At the HSE06 ΔSCF on r²SCAN+rVV10 geometries level, an F atom (bonded to Al of the surface; F-surface Al 1.69 Å; one of 2 alike) of reacted SF6 (split into F3S (on N) and 3 × F (on Al)) on pristine AlN (10-10) facet (coverage 1.08 × 10¹⁴ cm⁻²) (remark: its lab check passed, but had no case like this; other products may be lower) shows an E_B(F 1s) (adsorbate-free surface E_vac = 0, calibrated to one experimental line) of 689.64 eV.
At the HSE06-D3(BJ)//r²SCAN+rVV10 level, the reaction Ru(tmm)(CO)3 → Ru(tmm)(CO)2* + CO (Ru(tmm)(CO)3 = tricarbonyl(trimethylenemethane)ruthenium) at a full inhibitor layer of butanethiol (bound by BuSH + OH* → C4H9S* + H2O; 3.3 per nm²) on OH-terminated amorphous HfO2 (6.7 OH nm⁻²) (simulation cell cross-section 1.19 nm²) (remark: not checked against measurements; a structure isn't fully relaxed; from a constrained structure, not a true saddle; one patch of a glass that a learned potential made) shows an E_TS relative to the separated reactants of 3.31 eV, an activation energy E_a referenced to the adsorbed state of 4.01 eV and an E_TS(inhibited) − E_TS(uninhibited), each at its best site of 2.59 eV.
According to r²SCAN on r²SCAN+rVV10 geometries, an O atom (bonded to C and Ti; accepting an H bond from N; one of 4 alike) of intact adsorbed Ti(OiPr)4 on NH2/NH-terminated β-Si3N4(0001) with 6.0 NH2 nm⁻² and 6.0 NH nm⁻² (coverage 0.67 × 10¹⁴ cm⁻²) has a ground-state partial charge on O from Bader analysis of -1.18 e, a Bader atomic charge q(O) in the core-hole final state, hole charge counted of -0.71 e, a Bader electrons gained by the adsorbate upon core-hole creation (overestimates the charge transfer) of 0.09 and a max–min spread in initial-state O 1s chemical shifts among like atoms of 0.09 eV.
According to r²SCAN+rVV10, a Cl(i) center in cubic ordered InAs0.25P0.75 (P-43m) (chemically ordered alloy) has a Bader charge of the Cl atom in charge state +1 of -0.62 e and a Bader charge of the Cl atom in charge state -1 of -0.74 e.
At the detailed balance with unit sticking on rev-vdW-DF2 level, C2H6/RhSi(011) (MnP-type, Si-terminated, axes b < a < c) (remark: this method missed its lab check on binding energies) shows a log10(k_des/s⁻¹) at 200 °C of 11.6, a log10(k_des/s⁻¹) at 300 °C of 11.9 and a log10(k_des/s⁻¹) at 400 °C of 12.1.
According to r2SCAN meta-GGA, the Vac(N)-H(i) complex in GaN (N↑ − N↓ equivalent to 1 μB at q = +1 and 0 μB at q = 0) (remark: one charge is never the lowest (negative U); such values missed their lab check) has a structural relaxation energy of the q = +1 state from the atomic positions of the q = 0 state of 0.96 eV, a dimensionless Huang–Rhys coupling constant S for the defect relaxing in charge state +1 from its charge 0 geometry of 34, an effective vibrational quantum ħΩ at charge +1 along the generalized coordinate Q between charge states +1 and 0 of 25 meV, a structural relaxation energy of the q = 0 state from the atomic positions of the q = +1 state of 1.00 eV, a dimensionless Huang–Rhys coupling constant S for the defect relaxing in charge state 0 from its charge +1 geometry of 30 and an effective vibrational quantum ħΩ at charge 0 along the generalized coordinate Q between charge states +1 and 0 of 30 meV.
According to r²SCAN+rVV10, polar orthorhombic (Pca21) ZrO2 with Sc on 6.25% of the cation sites and compensating vacancies on 1.56% of the O sites ((111) film at 0% biaxial strain, one quasi-random Zr30Sc2O63 cell, uniform polarization reversal through the tetragonal structure) (remark: this method missed its lab check; real films switch at far lower fields) has a forward-switching intrinsic E_c, from the steepest gradient of the energy–polarization path of 8.7 MV/cm and an E_c,int from the path's maximum slope, backward direction of 7.8 MV/cm.
At the r2SCAN meta-GGA level, a Ga atom (bonded to 4 O; 3.74 Å from the defect) at interstitial H (charge +1; as a hydroxyl; nearest metals Zn at 2.5 Å, Ga at 2.5 Å, Zn at 2.5 Å, Ga at 2.7 Å and Zn at 3.0 Å) in low-density a-InGaZnO4 model with ρ = 5.53 g·cm⁻³ (remark: not checked against measurements; a learned potential made the glass; without the cell's charged background, about 0.2 eV higher per unit of positive charge; with the core hole its sign may differ) shows an initial-state Ga 1s core-level shift (CLS) from the mean Ga binding energy in the defect-free film of -0.08 eV and an initial-state Ga 1s core-level binding energy shift relative to the same atom in the defect-free structure of 0.10 eV.